First-principles data

## Cd3PbS2Te2 (space group P3m1)
DFT (r2SCAN) results
harmonic mean of the directional hole effective masses: 0.363 m₀